Computed values

At the r²SCAN level, Ga₉Ir₂Sc₃ (Immm) shows a ħω_p (intraband, unscreened) of 2.99 eV, a smallest principal Drude plasma energy ħω_p of 2.75 eV, an energy of the lowest plasmon mode of 15.45 eV, a solar-weighted absorptance of an optically thick sample of 45 %, a luminous transmittance T_lum for a 10 nm thin film of 16 % and a width of the photon-energy range with hyperbolic dispersion of 0.00 eV.